| Formula | Symmetry | Functional | Remark | Result |
|---|---|---|---|---|
| trigonal In$_5$AlAs$_2$Sb$_4$ | #156 | MACE-MPA-0 (machine-learned potential) | - | atomic volume 32.9 Å³/atom |
| HgGa2SeTe3 | P1 | B1WC | - | computed E$_g$^dir 1.472 eV |
| orthorhombic Ti$_2$Ru$_5$Ir intermetallic | #38 | PBEsol | without LO-TO splitting | highest optical phonon frequency at Γ 244 cm^-1 |
| monoclinic Zr$_3$TiSe$_2$Te$_6$ | #10 | optB88-vdW | doubtful: it includes the strain energy of another functional's geometry | formation energy per atom -1.06 eV/atom |